Calculated properties

hybrid DFT (HSE06) gives vanadium cobalt germanide (VCoGe) (P6_3/mmc, no. 194) (-2.4% (0001) biaxial strain, out-of-plane dimension fixed) a strain energy of 26.48 meV atom⁻¹ and an average in-plane stress (tensile positive) of -15.53 GPa.